[r²SCAN] Zr6AlN4 [Cmcm]: intraband plasma frequency = 3.01 eV, root-mean-square Fermi velocity = 3.67 ×10⁵ m/s, ρλ = 21.8 ×10⁻¹⁶ Ω m², lowest Drude plasma frequency = 2.25 eV, max. plasma freq. = 3.89 eV, resistivity–mean free path product along the best axis = 13.6 ×10⁻¹⁶ Ω m²